Calculated properties

## low-density amorphous structure of InGaZnO4 at 5.53 grams per cubic centimetre, In atom (bonded to 6 O; 3.34 Å from the defect) at an O vacancy (charge +2; the missing O was bonded to 2 In and 2 Zn; nearest metals In at 2.0 Å, Zn at 2.5 Å, In at 2.6 Å, Zn at 3.1 Å and Zn at 3.3 Å)
HSE06 on r²SCAN geometries results
remark: such values missed their lab check, which had only other elements; a learned potential made the glass; includes a lasting rearrangement of the glass
¹¹⁵In C_Q: -283 MHz